K4MnN3 (P-31m) by r2SCAN → E_f -0.16 eV atom⁻¹